{"formula": "Sn2CdBi2", "sg": "I4/mmm", "xc": "r2SCAN+SOC", "density of states within about 0.2 eV of the Fermi level [states/eV per atom]": 0.538}
{"formula": "Ir3Rh5", "sg": "#123", "xc": "PBEsol", "density of states within about 0.2 eV of the Fermi level [states/eV per atom]": 1.089}